Calculated properties

Within GGA-PBE, GeF$_{2}$ (germanium difluoride) (#19) (+1% biaxial strain in the (100) plane) is found to have a computed electronic band gap of 4.04 eV.
SnSi7 (P-4m2) was studied in GGA-PBE, where its θ$_{D}$^el equals 501.3 K.
Within rev-vdW-DF2, Pb$_{2}$SSe (#38) is found to have a lattice parameter a of 4.389 angstrom, a cell parameter along the b axis of 4.213 angstrom, a unit-cell edge length c of 11.83 angstrom, a density of 7.976 g/cc and a mean nearest-neighbour (NN) spacing of 2.779 angstrom.
As measured, unstrained ZnS (sphalerite, F-43m) has a band gap of 3.54 eV (298 K). Within HSE06@PBE, zinc-blende ZnS (#216) (-1% biaxial strain in the (001) plane) is found to have a computed electronic band gap of 3.42 eV.
Zr$_{3}$CN$_{2}$ (#164) was studied in MACE-MPA-0 (machine-learned potential), where its frequency of the lowest Γ-point optical mode (negative values denote imaginary frequencies) equals 89.15 cm-1.
Within PBEsol+U, Pb$_{2}$FeNbO$_{6}$ (#225) (no spin) (remark: doubtful) is found to have a DOS within ~0.4 eV of E$_{F}$ of 0.402 states/eV per atom.
Within HSE06@PBE, SnGe5N8 (R-3m) (+1% uniaxial strain along [1-100]) is found to have a computed electronic band gap of 2.09 eV.
MoO3 (Pm-3m) was studied in GGA-PBE (remark: doubtful), where its mean nearest-neighbour (NN) spacing equals 1.908 angstrom.
Within r2SCAN+D3(BJ), In$_{3}$Ga$_{3}$S$_{2}$Se$_{4}$ (#8) is found to have an electron band mass of 0.17 m0.
Cd3Zn2S3Se2 (R3m) (-4.5% uniaxial strain along [1-100]) was studied in DFT-LDA, where its electron band mass equals 0.10 m0.
Within PBE0, K$_{2}$MgCrF$_{6}$ (#139) (at 10 GPa) is found to have a computed electronic band gap of 4.87 eV.
Within GGA-PBEsol, a nanosheet of GeSb$_{2}$S$_{4}$ (-0.5% biaxial strain in its plane) (remark: doubtful) is found to have an electron affinity of 4.89 eV.